Q: What does DFT (r2SCAN) give for Si occupying one C site near the interface between (11̄00)-oriented 4H-SiC and its SiO₂ overlayer (5.6 Å into the 4H-SiC from interface 2, at a site bonded to 4 Si) (remark: one site in one model; one charge is only metastable; the same calculation in HSE06 missed its lab check)?
A: The (+2/+1) charge transition level above the VBM of 4H-SiC is -0.25 eV.